rhombohedral Na₂Ni₃Cl₈ (space group R3̄m) by r2SCAN+U → formation energy -1.34 eV per atom
tetragonal YRuGaSb₃ (space group I4/mmm) by r2SCAN+rVV10 → formation energy -0.63 eV per atom
CuMgNiCoSe4 (space group P-6m2) by r2SCAN+rVV10 → formation energy -0.51 eV per atom
KBe4P3 (space group P-43m) by DFT (r2SCAN) → formation energy -0.22 eV per atom